Computed values

(111)-oriented L12 Fe3Pt surface by DFT-r2SCAN -> Ead of O using r²SCAN -1.282 eV
Ca3Hg [Pnma] by DFT-r2SCAN (remark: the magnetic order is undecided) -> maximum local moment m_max 0.11 μ_B, saturation magnetic polarisation Js 0.00 T, absolute spin polarisation at the Fermi level 52 %
BaPt [P63/mmc] by DFT-PBEsol -> modulus of elasticity in shear 20 GPa, Young's modulus E 54 GPa
ZrSb [Cmcm] by DFT-r2SCAN (remark: the magnetic order is undecided) -> magnetization M 0.06 μB/atom
(110)-oriented CaLa2Bi2 surface [P4/mbm] by r2SCAN+rVV10 -> surface energy per unit area 0.91 J m⁻²
Ni3Pt4 [R3], ISPIN = 1 by DFT-r2SCAN -> computed VBM–CBM gap 0.00 eV
MgGa2SiAs4 [I-42m] by an optimally tuned hybrid (PBE-based) -> tuned fraction of short-range exact exchange 27.6 %, Wannier spread Ω of the orbital used for tuning 3.13 Å²
Sc5Se3 [Pnma], (010) surface by DFT-r2SCAN -> WF 3.09 eV
Cu2ZnSiTeS3 [Cm] by TASK -> computed VBM–CBM gap 1.85 eV
Zr2TcAl [Fm-3m] by DFT-r2SCAN -> bulk modulus B0 147 GPa
Ca8YIn15O32 [R-3m] by r2SCANh -> computed Eg (with SOC) 3.51 eV, D_calc 5.50 g cm⁻³, E_hull (compound itself excluded from the hull) 23 meV atom⁻¹
InSiTe3 [P-31m], V_Si^{0} by r2SCAN+rVV10 -> vacancy-induced Δμ_tot 0.00 μ_B
BaMg11Zn12Se24 [Pm] by HSEsol -> computed VBM–CBM gap 2.76 eV
LaRhTeO6 [P-31c] by DFT-r2SCAN -> magnetization M 0.00 μB/atom
Cu2ZnGeTe2S2 [Pmn21] by HSEsol -> computed smallest direct gap 1.69 eV, D_calc 5.48 g cm⁻³, E_hull (compound itself excluded from the hull) 36 meV atom⁻¹
La3BiS6 [P21/m] by HSE06 with spin-orbit coupling -> computed VBM–CBM gap 1.75 eV
(100)-oriented Sm3SiS6Cl surface [P21] by DFT-r2SCAN -> surface energy per unit area 0.47 J m⁻²
La3Ge5 [Fdd2], (021) surface by DFT-r2SCAN -> surface energy per unit area 0.82 J m⁻²
Pb16Zr12Ti3RuO48 [P1] by DFT-r2SCAN (remark: the magnetic order is undecided) -> maximum local moment m_max 1.07 μ_B, saturation magnetic polarisation Js 0.02 T, energy gain of the FM state over the most stable alternative spin configuration 0.0 meV per magnetic atom
FeIn8V7O32 [Fmm2] by DFT-r2SCAN -> bulk modulus B0 87 GPa
CaGa2P2 [P63/mmc] by DFT-HSE06 -> computed smallest direct gap 1.58 eV, computed Eg (with SOC) 0.75 eV
stannite-type Ag2ZnSnS4 by r2SCAN+rVV10 -> modulus of elasticity in shear 17 GPa, Young's modulus E 46 GPa
Ca2Ga2GeO7 [P21] by DFT-r2SCAN -> electronic dielectric constant 3.15, lowest zone-center optical phonon frequency 28 cm⁻¹, frequency of the highest optical mode at the Γ point (LO–TO splitting included) 849 cm⁻¹
V2Mo2O11 [P21/m] by r2SCAN+U -> D_calc 3.95 g cm⁻³, E_hull (compound itself excluded from the hull) 57 meV atom⁻¹